DFT results

Ba2RhTaO6 (#225) was studied in r2SCAN, where its net magnetization equals 0.00 μB/atom. Within r2SCAN+rVV10, alpha-InCl(210) is found to have a surface energy σ of 0.24 J/m2. Within r2SCAN+rVV10, Na2Ba3O4 (#166) is found to have a K_0 of 72 GPa. Pb3Mg2Se5 (#166) was studied in HSE06, where its calculated electronic band gap equals 0.85 eV. TiCoGa4Si (#123) was studied in r2SCAN, where its shear modulus G equals 46 GPa and its modulus of elasticity equals 123 GPa. Within r2SCAN+rVV10, Bi2MgO6 (#162) is found to have a V/N of 13.7 Å3/atom. Within HSEsol, Mg7Cd8Zn16SnTe32 (#1) is found to have a net magnetization of 0.00 μB/atom. Nb2CoAl3 (#194) was studied in r2SCAN (remark: the magnetic order is undecided), where its largest atomic magnetic moment equals 1.01 μB, its net magnetization equals 0.00 T, its Fermi-level spin polarization magnitude equals 0.00 % and its magnetic energy difference ΔE = E_other − E_FM (lowest-energy other order) equals -2 meV per magnetic atom.